When gaseous RhO(acac)(CO) (acac: acetylacetonate) is calculated with ωB97M-V//ωB97X-D3(BJ) (remark: the singlet is spin-contaminated, so the true gap may be twice this), the singlet–triplet gap (ES − ET) is 32.0 kJ mol⁻¹.
When the vacancy-vacancy pair (V_O–V_Zn) in wurtzite OZn (charge +2, spin 1, about Cs symmetry) is calculated with DD-PBE0 on HSE06 geometries, the N↑ − N↓ summed over all O atoms is 1.95 electrons and the N↑ − N↓ summed over all Zn atoms is 0.05 electrons.
When two H trapped at one O vacancy in amorphous In–Ga–O with an In:Ga cation ratio of 3:1 is calculated with HSE06 (relaxed in HSE06) (remark: a learned potential made the glass; not checked against measurements; only 4 of 8 sites gave a value; a larger cell would probably lower r2SCAN's barrier at most sites), the between-site standard deviation of the lowest one-step barrier height ΔE‡ for converting a pair of M–H species to H2 (net charge 0) is 0.11 eV.
We ran DFT (r2SCAN) on Cu (No. 225) (under a constant hydrostatic pressure of 8 GPa, in tension along [100], other stresses relaxed, stress and strain counted from the hydrostatic state) and found that its enthalpy per atom at 1% tensile strain relative to zero strain is 0.3 meV atom⁻¹, its enthalpy per atom at 2.5% tensile strain relative to zero strain is 2.1 meV atom⁻¹, its enthalpy per atom at 5% tensile strain relative to zero strain is 9.0 meV atom⁻¹ and its enthalpy per atom at 7.5% tensile strain relative to zero strain is 21.0 meV atom⁻¹.
We ran r2SCAN on r2SCAN+rVV10 geometries on intact adsorbed WF6 on β-Si3N4(0001) termination carrying 6.0 NH2 + 6.0 NH per nm² (coverage 0.67 per nm²) and found that its E_vac(with adsorbate) − E_vac(without adsorbate) is 1.17 eV.
We ran hybrid DFT (HSE06) on a W interstitial defect in zinc-blende Si0.5Ge0.5 (No. 216) (an ordered alloy, net spin 1 μB at charge +1 and 0 μB at charge 0) and found that its ΔQ (+1/0) is 1.61 amu^½ Å and its largest shift in atomic position between the relaxed +1 and 0 charge states is 0.09 angstrom.
When BHCl2 adsorbed on Mo(321) is calculated with detailed balance with unit sticking on optB88-vdW//rev-vdW-DF2 (remark: the same calculation in rev-vdW-DF2 missed its lab check on binding energies; some starts fell apart, so it may be short-lived), the log10 k_des (s⁻¹) at 200 °C is -8.0, the log10 k_des (s⁻¹) at 300 °C is -3.6 and the log10 k_des (s⁻¹) at 400 °C is -0.6.
When a free-standing (011) film of 12 cation layers cut from monoclinic (P21/c) ZrO2 (bare) is calculated with r2SCAN+rVV10 (remark: the same calculation in HSE06 missed its lab check; the k-mesh can miss a band edge), the IP (bulk VBM, average of both sides) is 6.28 eV.